{"compound": "G-phase Ti6Co7Al16", "method": "r2SCAN", "n(Ti 3d) per atom summed over filled states": 2.9, "centre of gravity of the occupied Ti 3d states with respect to the Fermi energy [eV]": -1.49, "n(Co 3d) per atom summed over filled states": 8.1, "centre of gravity of the occupied Co 3d states with respect to the Fermi energy [eV]": -1.78, "n(Al 3p) per atom summed over filled states": 2.3, "centre of gravity of the occupied Al 3p states with respect to the Fermi energy [eV]": -3.74}
{"compound": "Sc4CoNi2Au", "space_group": "R-3m", "method": "r2SCAN + SOC", "magnetic anisotropy constant K [MJ/m³]": 0.21, "magnetic anisotropy energy (MAE) [meV per magnetic atom]": 0.18}